Calculated properties

1. GdHfTaO$_{6}$ in Pna2$_{1}$: DFT (r2SCAN) formation energy -3.6 eV per atom